With DFT (PBEsol), we obtain for the Ti-terminated C49 TiSi2(010) / 8 Cl atoms per nm² / Si2-terminated C49 TiSi2(010) junction (listed from the bottom up, close-packed rows parallel) (remark: the same calculation in r2SCAN missed its lab check; an idealized interface) a W_sep (weakest cleavage plane) of 0.23 J/m².
With RPBE, we obtain for the asymmetric Σ9 [1-10] tilt boundary in bcc Ta whose grains meet on (552) and (-1-12) planes (remark: not checked against measurements; may depend on the cell's size) a work of separation of the interface of 3.79 J/m².
With DFT (PBEsol), we obtain for the Σ7 (0001) twist grain boundary in hcp Ti (remark: not checked against measurements) a work of separation of the interface of 3.99 J/m².